Computed values

RPBE//rev-vdW-DF2 gives Si-terminated hexagonal MoSi₂(101̄1) with adsorbed SiH₃Cl (remark: the same calculation in rev-vdW-DF2 missed its lab check) an adsorption energy ΔE_ads (exothermic negative) of 0.15 eV and an E_form (ref. SiH₄(g), HCl(g), H₂(g)) of -0.53 eV. r2SCAN gives Ir₂LaAs₂ (P4/nmm, no. 129) (geometry optimized at the r²SCAN level) a resistivity–mean free path product for transport along a, constant-λ approximation of 17.7 ×10⁻¹⁶ Ω m², a ρλ along the c axis at constant λ of 30.4 ×10⁻¹⁶ Ω m² and a ρλ product (constant mean free path, from the direction-averaged conductivity) of 20.6 ×10⁻¹⁶ Ω m². ωB97M-V/SMD//B3LYP-D4 predicts that the aqueous cleavage of the In-O bond of In(OH)2(H2O)-OZn(OH)(H2O)2 (a cluster model of an oxide of In, Ga, Zn or Sn, such as IGZO or ITO) by water (hydrolysis in pure water, 3 additional explicit water molecules) (remark: this method missed its lab check; the metal has fewer neighbors than in many solids, so may react far more easily than its film; the metal may hold too few waters; ωB97M-V's barriers on metals are below measured ones; forms with a further bridge, which can be much lower, were left out) has a Gibbs free energy barrier at 25 °C (largest rise from the reactants or any preceding minimum) of 41.4 kJ/mol and a log10(k_Eyring/s⁻¹) per bond at 25 °C in pure water of 5.5. r2SCAN predicts that H interstitial in amorphous In-Ga-O (In:Ga = 1:5) (q = +1, O–H group with O–Ga = 1.84, 1.89 Å and H···O = 1.52 Å to the next O) (remark: a learned potential made the glass; this method's wavenumbers just missed their lab check) has a harmonic vibrational frequency of the O-H stretch of 2553 cm-1, a R_O-H of 1.026 Å and a Bader net charge on hydrogen of 0.65 e. HSE06 on r²SCAN+rVV10 geometries predicts that t-BaTiO₃, 180° domain wall, (100) wall plane (equibiaxial strain of -1.5% transverse to the polar axis) (remark: not checked against measurements; may not be converged with the cell's length) has a domain-wall motion barrier per unit wall area of 104.9 mJ/m². r²SCAN on HSE06 geometries gives a substitutional nitrogen impurity at the oxygen site (N_O) in ZnO (charge +2, spin 1/2, about Cs symmetry, nucleus: Zn with 4 O at 1.97 to 1.99 Å, 5.01 Å from the atom with the most spin, mean of 2 alike) (remark: this charge is never the stable one; the isotropic part lacks core polarization) an a_iso(⁶⁷Zn) of 1.40 MHz and a ⁶⁷Zn anisotropic hyperfine constant b (A∥ = a + 2b) of 0.25 MHz. CCSD(T)//ωB97X-D3(BJ) predicts that the gas-phase dissociative electron attachment e⁻ + VO(OiPr) → V(OiPr)⁻ + O (remark: not checked against measurements; some of this molecule's thresholds have a large triples correction) has a 0 K thermochemical threshold energy of 5.84 eV. transition-state theory on rev-vdW-DF2//r²SCAN+rVV10 gives (ethylcyclopentadienyl)(pyrrolyl)ruthenium adsorbed on a full inhibitor layer of aniline (bound by aniline → C6H6N* + ½ H2; 1.9 per nm²), less one molecule per cell, on bare Ru(0001) surface (slab cell with a surface area of 1.57 nm²) (remark: not checked against measurements; with estimated vibrations) an activation energy for molecular desorption from the Arrhenius equation at 250 °C of 3.32 eV, a log10[k_des,mol (s⁻¹)] at 150 °C of -21.5, a log10[k_des,mol (s⁻¹)] at 250 °C of -13.9 and a log10[k_des,mol (s⁻¹)] at 350 °C of -8.8. TASK on r²SCAN geometries predicts that indium-doped P6₃mc ZnO with 2.08% substitution on the zinc sublattice (8.8×10²⁰ dopant atoms/cm³) (periodic neutral impurities, r2SCAN lattice of the undoped host, spin-orbit coupling neglected) (remark: the same calculation in HSE06 missed its lab check) has a rigid-band blue shift of the absorption edge of the undoped host at the same electron density of 1.097 eV, a m*e,opt of the undoped host in the RBA at matched carrier density of 0.432 m_e and an unscreened plasma energy of the undoped host in the rigid-band approximation at the same electron concentration of 1.68 eV. r2SCAN predicts that an O atom (bonded to 1 In, 1 Ga and 1 Zn; 2.99 Å from the defect) at interstitial H (charge -1; as a hydroxyl; nearest metals Ga at 2.3 Å, Zn at 2.4 Å, Zn at 2.7 Å, Ga at 2.8 Å and In at 2.9 Å) in underdense amorphous InGaZnO₄ of density 5.53 g/cm³ (remark: not checked against measurements; a learned potential made the glass; metals trap two of the electrons, and in HSE06 such forms are almost never as stable as charge +1; without the cell's charged background, about 0.2 eV higher per unit of positive charge; with the core hole its sign may differ) has an initial-state O 1s core-level binding energy shift relative to the O average in the defect-free film of 0.28 eV and an O 1s binding energy shift without final-state effects, relative to the same atom in the absence of the defect of -0.12 eV. DLPNO-CCSD(T)/CBS//B3LYP-D4 plus ωB97M-V/SMD solvation gives the HF-facilitated reaction of water with Si(OH)₃-F that breaks the Si–F bond in aqueous solution (3 additional explicit H₂O, etchant at 1 mol L⁻¹, associative reaction path) (remark: this method missed its lab check) a ΔGRC relative to isolated reactants (T = 25 °C) of 23.5 kJ/mol, a Gibbs energy change at 25 °C on going from the separated reactants to transition state 1 (Si-O formation accompanied by 3 H transfers) of 70.9 kJ/mol, a ΔG(separated reactants → intermediate adduct) at 25 °C of 62.3 kJ/mol, a Gibbs free energy of TS2 (Si–F bond cleavage with H transfer) relative to the separated reactants at 25 °C of 88.5 kJ/mol and a relative Gibbs energy of the post-reaction complex (25 °C, separated reactants as zero) of 46.3 kJ/mol. HSE06 on r²SCAN geometries predicts that an H on metal at an O vacancy holding one H (charge -1; with two electrons trapped on metals) in amorphous In-Zn oxide (In:Zn = 1:2) (remark: such values missed their lab check, which had only other elements; a learned potential made the glass; most sites may ionize in a larger cell; most sites are probably less stable than at charge +1) has an average absolute value of C_Q(²H) across 4 sites of 0.050 MHz, a lower end of the range of ²H C_Q magnitudes at 4 sites of 0.039 MHz, a magnitude of the ²H NQCC C_Q, highest of 4 sites of 0.061 MHz and a ²H NQCC (C_Q) magnitude scatter (1σ, N = 4 sites) of 0.011 MHz. HSE06 predicts that the vacancy–vacancy complex (V_Y–V_O) in cubic Y₂O₃ (most favourable atomic arrangement for each defect charge) (remark: the supercell may bias an open shell's anisotropy; its two charges lie on unlike sites or axes; not checked against measurements) has a thermodynamic transition level ε(-1/-2) relative to the valence band maximum at a hydrostatic volumetric strain of -1.5% of 4.406 eV, a thermodynamic transition level ε(-1/-2) relative to the valence band maximum at a hydrostatic volumetric strain of +1.5% of 4.333 eV, an Ev-referenced -1/-2 charge-state transition energy at -2% biaxial strain in the (001) plane, most favourable orientation of 4.388 eV, an Ev-referenced -1/-2 charge-state transition energy at +2% biaxial strain in the (001) plane, most favourable orientation of 4.279 eV, a thermodynamic transition level (-1/-2) relative to the valence band maximum, uniaxial stress along [110] giving -1% strain, energetically preferred orientation of 4.384 eV and a thermodynamic transition level (-1/-2) relative to the valence band maximum, uniaxial stress along [110] giving +1% strain, energetically preferred orientation of 4.349 eV. r2SCAN predicts that an O atom (bonded to 3 Ga; 3.79 Å from the defect) (the higher in shift of 2 such) at interstitial H (charge -1; as H on metal; nearest metals Ga at 1.6 Å, Ga at 2.0 Å, Ga at 2.7 Å, Ga at 2.8 Å and Ga at 3.2 Å) in Ga₂O₃ (amorphous) (remark: not checked against measurements; a learned potential made the glass; usually not the lowest form at this charge; without the cell's charged background, about 0.2 eV higher per unit of positive charge; with the core hole its sign may differ) has an initial-state O 1s core-level binding energy shift relative to the O average in the defect-free film of 0.22 eV and an O 1s binding energy shift without final-state effects, relative to the same atom in the absence of the defect of -0.03 eV. transition-state theory on rev-vdW-DF2//r²SCAN+rVV10 gives Mo(C6H6)2 adsorbed on a full inhibitor layer of butanethiol (bound by BuSH → C4H9S* + ½ H2; 5.6 per nm²) on bare TiN(100) slab (in-plane cell area 1.78 nm², pressure of the gas 10 Pa) (remark: not checked against measurements; a structure isn't fully relaxed; its electronic state is in doubt; the reference layer relaxed to a lower form; with estimated vibrations) a log10(θ) at adsorption-desorption equilibrium for the intact molecule, 250 °C, reactions ignored of -10.4. LDA on r²SCAN+rVV10 geometries gives Y in place of Al at the 180° domain wall on (10-10) in wurtzite AlN (the zigzag inversion boundary IDB*, at -2% biaxial strain across the polar axis, charge 0, one defect per 92 Å² of wall, wall moving held flat) (remark: not checked against measurements) an Ea for the wall step through the defect, easier direction of 3.930 eV, an energy barrier for the domain wall to step through the defect in the harder direction of 3.980 eV, an Ea for domain-wall motion past the defect (overall, easy direction) of 4.038 eV, an overall barrier to wall passage through the defect, higher-barrier direction of 4.079 eV and an energy barrier for moving the defect-free domain wall over the same wall area of 3.702 eV. r²SCAN+rVV10 predicts that the reaction WF5* → WF4* + F* (further dissociation; following WF6 → WF5* + F*; the grafted W is bonded to three Ir of the surface) on bare Ir(111) surface (lateral cell area of 1.02 nm²) has a Bader charge of the reacting W atom at the transition state of 2.78 e and a Bader charge of the reacting F atom at the transition state of -0.61 e. detailed balance with unit sticking on rev-vdW-DF2 gives C₂H₆ on Mo(321) (remark: this method missed its lab check on binding energies) a lg(k_des/s⁻¹) at T = 200 °C of 11.0, a lg(k_des/s⁻¹) at T = 300 °C of 11.6 and a lg(k_des/s⁻¹) at T = 400 °C of 11.9. RPBE//rev-vdW-DF2 predicts that the reaction Nb(N(CH3)2)2* + H* → Nb(N(CH3)2)* + HN(CH3)2* on Si-terminated NbSi2(10-12) (remark: this method puts whole depositions too far uphill) has a reaction energy relative to isolated adsorbed species, without coadsorbate interactions of -0.06 eV. r2SCAN gives the vacancy–germanium complex (V_N–Ge_Al) in AlN (charge 0, atom: Ge with 3 N at 1.97 Å, part of the defect) (remark: the vacancy's electrons may be shared out unevenly) a QTAIM atomic charge of Ge in the ground state of 0.91 e. r2SCAN predicts that an O atom (bonded to 2 In and 1 Zn; to 3 In and 1 Zn without the defect; 2.80 Å from the defect) at an O vacancy holding two H (charge 0; as two H on metals; the missing O was bonded to 1 In, 1 Ga and 1 Zn; nearest metals Zn at 1.9 Å, Ga at 1.9 Å, In at 2.3 Å, Zn at 3.4 Å and Zn at 3.5 Å) in amorphous In-Ga-Zn oxide (In:Ga:Zn = 5:1:6) (remark: not checked against measurements; a learned potential made the glass; with the core hole its sign may differ) has an initial-state O 1s core-level binding energy shift relative to the O average in the defect-free film of -0.64 eV and an O 1s binding energy shift without final-state effects, relative to the same atom in the absence of the defect of -0.16 eV. r²SCAN + T-matrix and Boltzmann transport predicts that a substitutional arsenic impurity at the magnesium site (As_Mg) in MgO (defects of charge +1, ignoring scattering from mobile carriers) (remark: this method missed its lab check on dopants that give free carriers; the defect's scattering is probably a little low) has a n_defect for a 10% reduction in κL at 300 K of 4.1e+19 cm⁻³ and a n_defect for a 50% reduction in κL at 300 K of 5.9e+20 cm⁻³. r2SCAN gives O at a Σ = 7 (321)[1̄11] symmetric tilt boundary in BCC W (1 solute atom per 0.94 nm²) (remark: not checked against measurements) an energy to move an interstitial solute from bulk W to the free surface, solute as found on cleavage (negative if bound) of -5.51 eV. r²SCAN+rVV10 on rev-vdW-DF2 geometries predicts that an ordered monolayer of the sulfonic acid C12H26O3S (R-SO3H → RSO3* + H*, R = dodecyl, H* on a surface anion) on clean (001) surface of monoclinic HfO₂ (surface density 3.79 molecules per nm², 1 in each cell) (remark: not checked against measurements) has a grafting energy per molecule from the vapour onto the ungrafted surface (favourable when negative) of -4.15 eV. transition-state theory on r²SCAN+rVV10 predicts that the reaction Si-CH3 + H2O → Si-OH + CH4 of one molecule with one Si-CH3 bond in porous carbon-doped oxide (SiCOH) with a methyl-to-silicon ratio of 2:3 (Si₂₇C₁₈O₄₅H₅₄ supercell) (for one representative 1.84 Å Si–C bond, attacked Si coordinated by 3 O and 1 C, leaving C by 3 H and 1 Si, at 110°, 111° and 111° to the breaking bond) (remark: not checked against measurements; the glass is a bond-switching model; no tunnelling or back reaction) has a base-10 logarithm of the ZPE-inclusive rate prefactor in s⁻¹ at 900 °C of 11.9. r²SCAN + defect scattering theory gives fluorine in an interstitial position (Fᵢ) in Nb (Im3̄m, no. 229) a specific residual resistivity (dilute limit) of 5.22 μΩ cm per at.%. r²SCAN-D4//ωB97X-D3(BJ) predicts that the reaction AlCl₃(PH₃)(g) + e⁻ → AlCl₂(PH₃)⁺(g) + Cl⁻(g) + e⁻ (remark: not checked against measurements) has a 0 K thermochemical threshold energy of 7.91 eV. harmonic transition-state theory on r²SCAN+rVV10//rev-vdW-DF2 predicts that dissociation of adsorbed CH₃I into CH₃* and I* on Al-terminated Al₃Ti(110) (remark: the same calculation in rev-vdW-DF2 missed its lab check on barriers) has a base-10 logarithm of the forward reaction rate constant in s⁻¹ at 200 °C of 6.1, a base-10 logarithm of the forward reaction rate constant in s⁻¹ at 300 °C of 7.2, a base-10 logarithm of the forward reaction rate constant in s⁻¹ at 400 °C of 8.0, a log10 of the reverse rate constant in s⁻¹ at 300 °C, per site at unit coverages of -5.0 and a log10 of the reactive sticking coefficient at 300 °C of -4.0. r2SCAN predicts that a Ga atom (bonded to 4 O; 2.78 Å from the defect) at interstitial H (charge +1; as a hydroxyl; nearest metals In at 2.6 Å, In at 2.7 Å, Ga at 2.8 Å, In at 2.8 Å and Ga at 2.9 Å) in In-Ga-O in the amorphous phase (In:Ga at. ratio 1:1) (remark: not checked against measurements; a learned potential made the glass; without the cell's charged background, about 0.2 eV higher per unit of positive charge; with the core hole its sign may differ) has an initial-state Ga 1s core-level binding energy shift relative to the Ga average in the defect-free film of 0.71 eV and a Ga 1s binding energy shift without final-state effects, relative to the same atom in the absence of the defect of 0.15 eV. transition-state theory on r²SCAN+rVV10 predicts that the reaction MoOF5* + H2 → MoHF5(OH)* on amorphous TiO2 with 4.1 OH per nm², carrying the product of O-H* + MoF6 → O-MoF5* + HF (with that O pulled off the surface in the product's settled form) (in-plane cell area 1.46 nm², pressure of the gas 10 Pa) (remark: not checked against measurements; one patch of a glass that a learned potential made; the precursor's own reaction is doubtful; the reference surface relaxed to a lower form; with estimated vibrations) has a log10(A / s⁻¹) for the reaction from the adsorbed state at 250 °C of 9.3 and a base-10 logarithm of the unimolecular rate constant from the adsorbed state in s⁻¹ at 250 °C of -11.0. r²SCAN+rVV10 gives Ca/Si co-substituted wurtzite Al₀.₇₅Sc₀.₂₅N with cation-site fractions of 2.08% Ca and 2.08% Si (fully relaxed, single Al₃₄Sc₁₂SiCaN₄₈ SQS) (remark: not checked against measurements) a lattice constant a of 3.226 Å and a c lattice parameter of 5.021 Å. r2SCAN predicts that oxygen vacancy (V_O) in the vicinity of the HfO₂/Si(001) interface (5.2 Å from the lower Si(001) interface (interface 2) into the amorphous HfO₂, bonded to 3 Hf atoms) (remark: one site in one model; one charge is only metastable; the glass itself may hold the carrier; the defect moves or rebonds away from this site; a nearby site is lower; a lower structure may be missing; the same calculation in HSE06 missed its lab check) has a trap energy ET − EV for the +2/+1 transition, referenced to the Si valence band of 1.46 eV and a trap energy ET − EV for the +2/0 transition, referenced to the Si valence band of 1.20 eV.